First-principles data

Cu3Au-type Ni3Mn (111) surface, 4.0 Å slab | DFT-PBE (remark: doubtful: it includes the strain energy of another functional's geometry) | surface energy 2.00 J/m2
Hg2MgS2Se (100) surface (space group No. 119), 6.3 Å slab | PET-MAD-S 1.6 (machine-learned potential) | surface energy 0.39 J/m2
CdTaVO6 (space group Cm), (010) surface, 5.5 Å film | CHGNet 0.3.0 (machine-learned potential) | surface energy 0.51 J/m2
CaCd2P2 (space group P-3m1), (11-20) surface, 6.5 Å film | PBE+D3(BJ) | surface energy 1.06 J/m2
ordered Zr0.5Ti0.5O2 (010) surface (space group No. 11), 3.6 Å slab | DFT-PBEsol | surface energy 0.56 J/m2
SnSi3C2Ge2 (11-20) surface (space group No. 156), 3.6 Å slab | DFT-PBE | surface energy 0.51 J/m2
β-LiAl (space group Fd-3m), (110) surface, 20.2 Å film | PET-OMat-S (machine-learned potential) | surface energy 0.72 J/m2
ordered PbSe0.5Te0.5 (11-20) surface (space group No. 166), 6.7 Å slab | DFT (LDA) | surface energy 0.66 J/m2
TaPO5 (100) surface (space group No. 129), 16.2 Å slab | PET-MAD-S 1.6 (machine-learned potential) | surface energy 1.46 J/m2
PdNi (10-10) surface (space group No. 166), 3.8 Å slab | DFT-PBEsol | surface energy 2.08 J/m2
InGa2As3 (space group Imm2), (010) surface, 6.2 Å film | WC (remark: doubtful: it includes the strain energy of another functional's geometry) | surface energy 0.66 J/m2
aluminium nitride (001) surface (space group No. 225), 4.0 Å slab | revPBE (remark: doubtful: it includes the strain energy of another functional's geometry) | surface energy 1.07 J/m2
BeTa2 (101) surface (space group No. 140), 9.4 Å slab | vdW-DF-C09 (remark: doubtful: it includes the strain energy of another functional's geometry) | surface energy 3.47 J/m2
CoPd (11-20) surface (space group No. 166), 4.0 Å slab | DFT (LDA) (remark: doubtful: it includes the strain energy of another functional's geometry) | surface energy 2.58 J/m2
monoclinic aluminium niobate (100) surface, 17.4 Å slab | PET-OMAD-S (machine-learned potential) | surface energy 1.49 J/m2
delafossite LaCuO2 (11-20) surface, 7.6 Å slab | PBE+U+D3(BJ) (remark: doubtful: it includes the strain energy of another functional's geometry) | surface energy 1.07 J/m2
pseudobrookite-type magnesium dititanate (001) surface, 10.0 Å slab | DFT-PBE (remark: doubtful: it includes the strain energy of another functional's geometry) | surface energy 1.07 J/m2
PbSn (space group R-3m), (11-20) surface, 5.1 Å film | DFT-PBEsol | surface energy 0.44 J/m2
Ba2ScCAs (11-20) surface (space group No. 187), 8.3 Å slab | AM05 (remark: doubtful: it includes the strain energy of another functional's geometry) | surface energy 0.34 J/m2
CdSnPAs (11-20) surface (space group No. 160), 8.5 Å slab | DFT (LDA) (remark: doubtful: it includes the strain energy of another functional's geometry) | surface energy 0.64 J/m2
RuTiO4 (010) surface (space group No. 65), 6.7 Å slab | DFT-PBE | surface energy 0.47 J/m2
monoclinic AlGaO3 (100) surface, 17.7 Å slab | DFT-PBE | surface energy 0.64 J/m2
KO3Br (11-20) surface (space group No. 160), 8.9 Å slab | PBEsol+D3 (remark: doubtful: it includes the strain energy of another functional's geometry) | surface energy 0.38 J/m2
W2MoSi6 (100) surface (space group No. 12), 11.8 Å slab | DFT (LDA) (remark: doubtful: it includes the strain energy of another functional's geometry) | surface energy 2.94 J/m2
Ga3AlAs2Bi2 (space group Cm), (010) surface, 10.8 Å film | DFT-PBE | surface energy 0.38 J/m2
Au2AgPd (space group P-6m2), (11-20) surface, 8.7 Å film | DFT-PBE | surface energy 1.06 J/m2
tetragonal silver indium diselenide (110) surface, 13.1 Å slab | optB86b-vdW (remark: doubtful: it includes the strain energy of another functional's geometry) | surface energy 0.42 J/m2
HfSnO4 (100) surface (space group No. 65), 16.9 Å slab | DFT (LDA) (remark: doubtful: it includes the strain energy of another functional's geometry) | surface energy 1.27 J/m2
Pt4Pd (100) surface (space group No. 12), 8.0 Å slab | PW91 (remark: doubtful: it includes the strain energy of another functional's geometry) | surface energy 1.95 J/m2
Pb3S2Se (10-10) surface (space group No. 164), 14.6 Å slab | SevenNet-0 (machine-learned potential) | surface energy 0.26 J/m2
hafnium mononitride (10-10) surface (space group No. 194), 5.4 Å slab | PW91 (remark: doubtful: it includes the strain energy of another functional's geometry) | surface energy 2.12 J/m2
GaAlSb2 (space group Cm), (010) surface, 5.5 Å film | DFT-PBEsol (remark: doubtful: it includes the strain energy of another functional's geometry) | surface energy 0.33 J/m2